Simulation summary

Q: What does Boltzmann equation in r²SCAN+U+rVV10 give for TiGe<sub>2</sub>O<sub>6</sub> (space group P4<sub>2</sub>/mnm) (temperature: 300)?
A: The average lattice thermal conductivity at 300 K (dispersion-corrected r2SCAN+U) is 21.2 W/(m·K), the r2SCAN+U BTE phonon thermal conductivity κ<sub>ph</sub> in the direction of poorest heat conduction at 300 K is 19.43 W/(m·K), the κ<sub>L</sub>,max/κ<sub>L</sub>,min at 300 K from the r²SCAN+U phonon BTE is 1.28, the mean relative phonon linewidth at 300 K (BTE, r2SCAN+U) is 1.39 % and the wave-like tunneling fraction of the lattice thermal conductivity at 300 K from the Boltzmann transport equation with r2SCAN+U is 3.30 %.

Q: What does r2SCAN meta-GGA give for ThGeSe (space group I4/mmm)?
A: The computed bandgap is 0.00 eV.

Task: estimate the r2SCAN meta-GGA result for the K<sub>4</sub>SnO<sub>4</sub> (110) surface (space group P-1) (remark: perhaps lowered by a distortion).
Answer: specific surface energy 0.38 J m⁻²

Task: estimate the r2SCAN meta-GGA result for ZnCrO<sub>4</sub> (space group Cmcm).
Answer: mean atomic volume 11.9 Å^3/atom